Sr$_{6}$YSc(BO$_{3}$)$_{6}$ (#148) / r2SCAN / bulk-to-shear modulus ratio: 1.70 / speed of sound (longitudinal): 5.78 km s⁻¹ / sound velocity v$_{T}$ (shear mode): 3.32 km s⁻¹ / average sound velocity: 3.68 km s⁻¹ / θ$_{Debye}$: 472 K / minimal lattice thermal conductivity (k$_{min}$): 1.3 W/mK
La$_{3}$Cu$_{4}$Al$_{2}$ (#12) / r2SCAN (remark: metallic, and in good metals electrons carry most of the heat) / bulk-to-shear modulus ratio: 2.79 / speed of sound (longitudinal): 4.04 km s⁻¹ / sound velocity v$_{T}$ (shear mode): 1.99 km s⁻¹ / average sound velocity: 2.24 km s⁻¹ / θ$_{Debye}$: 240 K / minimal lattice thermal conductivity (k$_{min}$): 0.58 W/mK